crystal	space group	case	functional	remark	result
InAlAs2(110)/Yb interface	-	-	r2SCAN with HSE06 band edges	this method failed a lab check: a barrier's change between two contacts on one III–V crystal; this method failed a lab check: a barrier's change between two nitrides or other such compounds on Si or Ge	electron barrier 0.16 eV
sodium orthoplumbate	P-1, triclinic	antisite Pb on the Na sublattice (Pb_Na), Wyckoff 2i, x = 0.24, y = 0.98, z = 0.57, growth conditions giving the defect its lowest formation energy	r2SCAN with HSE06 band edges	further charges may be stable	formation energy with Fermi level in mid gap 0.46 eV
TlTm(SO4)2	C2/m, monoclinic	-	r2SCAN	4f levels left out	calculated band gap with spin-orbit coupling 5.47 eV; calculated least direct gap with spin-orbit coupling 5.52 eV
3R-moly disulfide	-	antisite S on the Mo sublattice (S_Mo)	DD-RSH-CAM	further charges may be stable	zero phonon line (hole capture at charge -1) 0.70 eV; relaxation energy (hole capture at charge -1) 0.04 eV; emission peak if radiative (hole capture at charge -1) 0.66 eV; emission width at 300 K (hole capture at charge -1) 0.10 eV
HgC4N2H4Cl2	C2/m, monoclinic	-	r2SCAN+rVV10	-	rms displacement along one axis at 298 K (Hg) 0.160 Å; rms displacement along one axis at 298 K (C) 0.170 Å; rms displacement along one axis at 298 K (N) 0.161 Å; rms displacement along one axis at 298 K (H) 0.238 Å; rms displacement along one axis at 298 K (Cl) 0.174 Å
LuIrGe	Pnma	-	r2SCAN	-	field gradient Vzz (Ir) -14.2 ×10²¹ V/m²; field gradient's asymmetry (Ir) 0.91
Mn2C	Pnnm, orthorhombic	-	r2SCAN + SOC	-	orbital moments (spins along a, Mn) 0.014 μB; orbital moments (spins along b, Mn) 0.013 μB
CaIrAuGa2	P4/nmm	193Ir Mössbauer spectrum	r2SCAN	-	quadrupole splitting (Ir) -0.87 mm/s; field gradient Vzz (Ir) -5.65 ×10²¹ V/m²; field gradient's asymmetry (Ir) 0.00